Simulation summary

| compound | case | functional | remark | result |
|---|---|---|---|---|
| wurtzite aluminum nitride | Ga–vacancy complex (Ga(Al)–v(N)), charge -2, spin 1/2, about Cs symmetry, nucleus: Al with 4 N at 1.88 to 1.91 Å, 3.32 Å from the atom with the most spin, mean of 2 alike | hybrid DFT (HSE06) | the isotropic part lacks core polarization | principal ²⁷Al hyperfine value (smallest in size) 14.4 MHz; principal ²⁷Al hyperfine value (middle in size) 14.5 MHz; principal ²⁷Al hyperfine value (largest in size) 17.6 MHz |
| gaseous Co(C9H15O2)3 (C9H15O2 has SMILES CCCCC(C(C)=O)=C(C)[O-]) | from the crystal with space group P-1, 2 formula units per primitive cell | rev-vdW-DF2 | - | lowest harmonic wavenumber 8 cm-1 |
| Si(111) with one Cl on each top Si atom | etch step Br2(g) → 2 Br (near the surface, with no covalent bond to it), with none of the surface's bonds parted (the first reaction of Br2 near the Si-Si back bond of (*Si)3SiCl), simulation cell with a 1.15 nm² cross-section parallel to the surface | r2SCAN+rVV10 | not checked against measurements; the path was followed in a higher electronic state | reaction energy (from the separated reactants to the product) 1.91 eV |
| amorphous In-Ga-Zn oxide (In:Ga:Zn = 3:1:1) | O atom (bonded to 2 In and 2 Zn; 3.28 Å from the defect) at interstitial H (charge -1; as a hydroxyl; nearest metals Ga at 2.5 Å, In at 2.6 Å, In at 2.7 Å, Zn at 2.8 Å and In at 2.8 Å) | HSE06 on r2SCAN geometries | such values missed their lab check; a learned potential made the glass; it may ionize in a larger cell; metals trap two of the electrons, and in HSE06 such forms are almost never as stable as charge +1 | quadrupole coupling C_Q of ¹⁷O 2.68 MHz |